Computed values

* CoVAs (F-43m): r²SCAN ΔHf -0.4 eV atom⁻¹
* SrLiN2 (Amm2): a learned potential, on a structure that the potential relaxed and DFT didn't equilibrium volume V0 from ML force field relaxation only (no DFT relaxation) 13.01 A^3/atom, ΔEf with both energy and relaxation from an ML potential instead of DFT -0.320 eV atom⁻¹, machine-learned force field energy above the hull of competing phases (MLFF-optimised geometry, not optimised by DFT) 163 meV/atom
* AgSbTe (C2/c): r²SCAN+rVV10 calculated direct band gap 0.51 eV
* CuMnS2 (I-42d): r²SCAN shear modulus G 17 GPa, Young modulus 49 GPa
* Sn4Zr5Ca9N18 (C2/m), carriers: electrons: HSE minimum vertical separation between the two lowest conduction bands near the CBM (HSE06, up to 5 eV) 0.04 eV, HSE06-calculated limited DOS effective mass of electrons 0.89 m_e
* Ba3HfTa2S9 (P63/mmc), (10-10) surface: r²SCAN specific surface energy 0.5 J m-2
* Ti5Sc3C8 (R-3m): r²SCAN magnetic moment 0.0 μ_B/atom
* GaInNa2Ge4 (Cc), temperature: 600, bands: hse06, carriers: holes, doping: 19: AMSET without the carriers' screening of phonons (r²SCAN's bands fitted to HSE06's, with spin-orbit coupling) p-type Seebeck coefficient S (10¹⁹ cm⁻³, 600 K, AMSET) 426 μV/K, peak thermoelectric power factor (PF) for holes calculated with AMSET at 600 K 70.7 μW/(cm K²), maximum p-type power factor along the best axis at 600 K from AMSET 103.0 μW/(cm K²), ratio of the maximum p-type power factor along the best axis to the worst-axis power factor at the same carrier concentration (AMSET, 600 K) 6.9, figure of merit zT at 600 K and optimal hole doping, using an assumed value of κl 1.73